optB86b-vdW predicts that CuRh (Pm$\bar{3}$m) has a formation energy of 0.17 eV atom⁻¹.

r²SCAN+D3(BJ) predicts that LiNCO (Cmcm) has a formation energy of -1.12 eV atom⁻¹.

HSE06 gives NiPd3InSn (P3m1) (remark: doubtful: it includes the strain energy of another functional's geometry) a formation energy of -0.52 eV atom⁻¹.

r²SCAN predicts that ZnAu$_5$Sr (I$\bar{4}$m2) has a formation energy of -0.46 eV atom⁻¹.

PBEsol predicts that SnNb$_3$O$_6$ (P6$_3$22) has a formation energy of -2.31 eV atom⁻¹.

rSCAN predicts that HfBa$_2$O$_4$ (I4/mmm) has a formation energy of -3.51 eV atom⁻¹.

r²SCAN+rVV10 gives Cr$_3$NbC$_2$N$_2$ (C2/m) (remark: doubtful: it includes the strain energy of another functional's geometry) a formation energy of -0.35 eV atom⁻¹.

BEEF-vdW gives Hf3Br2Cl4 (P3m1) a formation energy of -1.46 eV atom⁻¹.